DFT results

- Ti10PbSi [C2/m]: DFT (LDA) density of electronic states g(E) within roughly 0.4 eV on either side of the Fermi level 1.327 states/eV per atom
- Y6Zn3Al2Ga [Immm]: optB86b-vdW density of electronic states g(E) within roughly 0.4 eV on either side of the Fermi level 0.646 states/eV per atom
- ZnGaSnBi3 [C2]: DFT-HSE06 density of electronic states g(E) within roughly 0.4 eV on either side of the Fermi level 0.113 states/eV per atom
- PdGaO2 [R-3m]: optB88-vdW density of electronic states g(E) within roughly 0.4 eV on either side of the Fermi level 0.191 states/eV per atom
- Mg2ZrIn [C2/m]: DFT-r2SCAN density of electronic states g(E) within roughly 0.4 eV on either side of the Fermi level 0.441 states/eV per atom, Γ-point frequency of the computational cell's topmost phonon branch 289.1 1/cm
- Ti3Ni2Ga [P4/mmm]: HISS density of electronic states g(E) within roughly 0.4 eV on either side of the Fermi level 0.578 states/eV per atom
- AuGeSb [P3m1]: DFT-PBEsol density of electronic states g(E) within roughly 0.4 eV on either side of the Fermi level 0.444 states/eV per atom, Γ-point frequency of the computational cell's topmost phonon branch 147.9 1/cm
- Hf2ZrTi3Al6 [C2/m]: DFT (LDA) density of electronic states g(E) within roughly 0.4 eV on either side of the Fermi level 0.831 states/eV per atom
- CdSe [Fm-3m]: MS-PBEl (remark: doubtful) density of electronic states g(E) within roughly 0.4 eV on either side of the Fermi level 0.292 states/eV per atom
- Sc2MoAl3 [R-3m]: optB86b-vdW density of electronic states g(E) within roughly 0.4 eV on either side of the Fermi level 0.755 states/eV per atom
- YZn2 [Imma]: PBEsol+U density of electronic states g(E) within roughly 0.4 eV on either side of the Fermi level 0.689 states/eV per atom
- V4Pd [Fmmm]: DFT-r2SCAN density of electronic states g(E) within roughly 0.4 eV on either side of the Fermi level 1.231 states/eV per atom
- Zr3Ti6CN2 [C2/m]: AM05 density of electronic states g(E) within roughly 0.4 eV on either side of the Fermi level 0.719 states/eV per atom
- Zr6AuSn [Pm-3]: N12 density of electronic states g(E) within roughly 0.4 eV on either side of the Fermi level 0.882 states/eV per atom
- SrRu2Si2 [I4/mmm]: DFT-PBEsol (remark: doubtful: it relaxed to a cell whose proportions differ from the given one's by over 8%) density of electronic states g(E) within roughly 0.4 eV on either side of the Fermi level 0.419 states/eV per atom, Γ-point frequency of the computational cell's topmost phonon branch 413.8 1/cm
- Pd3Pt2AuIn6 [Immm]: DFT (LDA) density of electronic states g(E) within roughly 0.4 eV on either side of the Fermi level 0.321 states/eV per atom
- LaPdIn2 [Fm-3m]: DFT-PBEsol density of electronic states g(E) within roughly 0.4 eV on either side of the Fermi level 0.494 states/eV per atom, Voigt–Reuss–Hill shear modulus 7.78 GPa, aggregate Young's modulus Y (VRH) 22.61 GPa, Γ-point frequency of the computational cell's topmost phonon branch 163.4 1/cm, isotropic Poisson ratio (VRH) 0.452, vL (polycrystal) 3.199 km s⁻¹
- BaCo2Sb2 [Fmmm]: DFT-r2SCAN density of electronic states g(E) within roughly 0.4 eV on either side of the Fermi level 0.676 states/eV per atom, spin polarization P close to the Fermi level -17.22 %, largest atomic spin magnetic moment 1.097 Bohr magnetons
- W4Nb7Mo [I4/mmm], at the lattice parameters of Ta4Nb7Mo: DFT-PBEsol density of electronic states g(E) within roughly 0.4 eV on either side of the Fermi level 0.874 states/eV per atom
- FeRh3Al2 [P4/mmm]: DFT-r2SCAN density of electronic states g(E) within roughly 0.4 eV on either side of the Fermi level 0.395 states/eV per atom, spin polarization P close to the Fermi level -46.90 %, largest atomic spin magnetic moment 3.451 Bohr magnetons
- Ta2RhAl3 [P63/mmc]: HSEsol+SOC density of electronic states g(E) within roughly 0.4 eV on either side of the Fermi level 0.415 states/eV per atom
- AlB2-type TiB2 [P6/mmm]: DFT-r2SCAN density of electronic states g(E) within roughly 0.4 eV on either side of the Fermi level 0.138 states/eV per atom, direction-averaged Drude plasma frequency 3.786 eV, intraband plasma energy for polarisation parallel to the basal plane 3.881 eV, c-axis Drude plasma frequency 3.588 eV, directionally averaged resistivity–mean free path product 21.97 10⁻¹⁶ Ω m², basal-plane ρλ 20.30 10⁻¹⁶ Ω m²
- Y6AlGaN2 [Fm-3m]: vdW-DF-cx density of electronic states g(E) within roughly 0.4 eV on either side of the Fermi level 0.377 states/eV per atom, Γ-point frequency of the computational cell's topmost phonon branch 444.4 1/cm
- TaNb2 [P4/mmm]: WC density of electronic states g(E) within roughly 0.4 eV on either side of the Fermi level 1.413 states/eV per atom